Computed values

Q: What does LDA give for SrMg5N2Sb2 (I4/mmm) (remark: doubtful: the cell and its end members may not have kept one structure)?
A: The mixing energy relative to Sr3NSb and Mg3NSb in the Pm-3m structure is 57.22 meV per atom.